crystal; symmetry; case; theory; remark; only thermodynamically stable charge state [e]
Ge₄SSe₃; P1̄, no. 2; O substituting for Se, ordered alloy, Wyckoff position 2i, coordinated by 3 Ge at an average distance of 2.56 Å; r²SCAN+rVV10 with HSE06 band edges; a further charge may be stable; 0.00
tetragonal BaTiO3; P4mm; Sr on Ba's site; r²SCAN with HSE06 band edges; "the perfect host is probably unstable at 0 K; a further charge may be stable"; 0.00
MgSe₂Zn; P4̄m2, no. 115; Ni substituting for Zn, ordered alloy; DD-RSH-CAM; this method missed its lab check; 0.00
zinc blende CdS; -; Ar at an interstitial site; DD-RSH-CAM; "a lower state may be missing; this method missed its lab check"; 0.00